Q: What does r²SCAN give for alpha-YSF (P4/nmm)?
A: The computed E_gap is 1.77 eV.

Q: What does PBE give for ZrSi2N4 (Imma)?
A: The bulk modulus B is 230 GPa.